First-principles data

With rev-vdW-DF2 on r²SCAN+rVV10 geometries, we obtain for the reaction Si-C + CH3OH → Si-OCH3 + H-C of one molecule with one Si-C bond in H-free amorphous silicon oxycarbide with 9 at.% C (Si42C10O64 model) (for a single site chosen for its low-energy transition state, bond length 2.05 Å, the Si under attack bound to 2 O and 2 C and the departing C to 4 Si, Si–C–Si angles to the bond 100°, 101° and 113°) (remark: barely checked against measurements; the glass is a bond-switching model; probably about 0.2 eV too low, to judge by coupled cluster on molecules) a saddle-point energy (isolated molecule + pristine glass taken as zero) of 0.30 eV and an energy barrier relative to the most stable pre-reaction complex at the bond of 0.81 eV.
With rev-vdW-DF2, we obtain for CN adsorbed on Al-terminated Ni2Al3(10-11) a d(C_ads–Al_surf), shortest of 1.98 angstrom, a d(N_ads–Al_surf), shortest of 1.91 angstrom and an intra-adsorbate C–N bond length of 1.32 angstrom.
With r²SCAN with HSE06 band edges, we obtain for C on S's site in zinc-blende ZnS in F-43m (remark: a charge may not be stable; the host's gap may be too narrow) an acceptor ionization energy (0/-) of 1.04 eV and a (0/-) thermodynamic transition level below the conduction band edge of 2.33 eV.
With HSE, we obtain for a N vacancy adjacent to a C dopant on a B site in h-BN (at the measured lattice, charge +1, spin 1/2, about C2v symmetry, nucleus: N with 3 B at 1.42 to 1.45 Å, 4.03 Å from the atom with the most spin, mean of 2 alike) a Np↑ − Np↓ in the atom's PAW sphere of 0.013 electrons.
With r²SCAN ΔSCF on HSE06 geometries, we obtain for an O atom (bonded to 4 Ga at 1.87 to 2.09 Å; 3.3 Å into the β-Ga2O3 from the interface) in a stack of a-SiO2/β-Ga2O3(001) (remark: atoms' shifts narrowly missed their lab check; one small model of the interface) an O 1s core-electron binding energy (CEBE) minus its mean inside the β-Ga2O3 of 0.38 eV.
Calculations on a Ga atom (with a share of the trapped electrons; neighbours O at 1.96, 1.97, 2.00 and 2.05 Å; nearest metal Ga at 2.50 Å; 1.79 Å from the defect) at an O vacancy (charge 0; the missing O was bonded to 3 Ga; nearest metals Ga at 1.4 Å, Ga at 1.8 Å, Ga at 2.2 Å, Ga at 3.4 Å and Ga at 3.4 Å) in amorphous In-Ga mixed oxide with a molar In-to-Ga ratio of 1:5 with r²SCAN (remark: not checked against measurements; a learned potential made the glass; with the core hole its sign may differ) yield an initial-state ΔBE(Ga 1s) vs. the Ga mean in the defect-free film of 0.01 eV and a change in the atom's initial-state Ga 1s binding energy on introducing the defect of 0.04 eV.
With r²SCAN, we obtain for an O atom (bonded to 3 In and 1 Zn; 3.94 Å from the defect) at interstitial H (charge -1; as H on metal; nearest metals In at 1.8 Å, In at 2.6 Å, In at 2.9 Å, In at 3.0 Å and In at 3.1 Å) in amorphous phase of In-Ga-Zn-O with 10:1:1 cation stoichiometry (remark: such values missed their lab check; a learned potential made the glass; the structure isn't a minimum in HSE06; usually not the lowest form at this charge) a ¹⁷O quadrupole coupling C_Q (eQV_zz/h) of -1.02 MHz and an EFG asymmetry parameter η of 0.86.
Calculations on initially bare rutile GeO2(110), after replacing 0.9 O per nm² by 2 Cl each (1.07 nm² cell) with rev-vdW-DF2//r²SCAN+rVV10 (remark: sensitive to the slab's thickness) yield a change in the vacuum level from the unmodified surface, with potentials aligned deep in the slab of 0.00 eV.
With DLPNO-CCSD(T)/CBS//B3LYP-D4 plus ωB97M-V/SMD solvation, we obtain for Si–N bond cleavage in the silicon nitride cluster model Si(OH)F2-NHSiH3 by HF with HCl in aqueous solution (associative reaction path, 1 M etchant as a preformed complex, 3 added explicit waters) (remark: this method missed its lab check) a relative Gibbs energy of the pre-reactive complex (25 °C, separated reactants as zero) of 20.2 kJ mol⁻¹, a Gibbs free energy of the first transition state (Si-F bond formation and H transfer) relative to the separated reactants at 25 °C of 40.3 kJ mol⁻¹, a Gibbs energy of the addition intermediate at 25 °C measured from the isolated reactants of -26.3 kJ mol⁻¹ and a G(product complex) − G(separated reactants) at 25 °C of -56.1 kJ mol⁻¹.
Calculations on the reaction Ir(EtCp)(CO)2* → Ir(cyclo[C(CHCH3)CHCHCHCH])(CO)2* + H* on Ir(111) precovered with 1.9 (EtCp) per nm² (surface cell area 1.61 nm²) with rev-vdW-DF2 (remark: this method missed its lab check on clean surfaces' barriers; an adsorbate's ring lies on the surface, and has nearly left its metal) yield an intrinsic activation energy of the surface step, from the adsorbed reactant of 0.47 eV.
Calculations on a missing arsenic atom near the interface of In0.5Ga0.5P coherently grown on GaAs(001) (2.1-Å depth into GaAs relative to interface 1, bonded to 4 Ga atoms) with HISS (remark: one site in one model; the defect moves or rebonds away from this site; includes a wider rearrangement of the stack; not converged with the cell's size; the same calculation in HSE06 missed its lab check) yield an effective U for charge state -2 of -0.67 eV.
With PBEsol on r²SCAN geometries, we obtain for an extra Ga atom in amorphous SiO2 with one OH group per six Si (EF at midgap) (remark: not checked against measurements; the glass is a bond-switching model) a thermodynamically stable charge state of 1 e.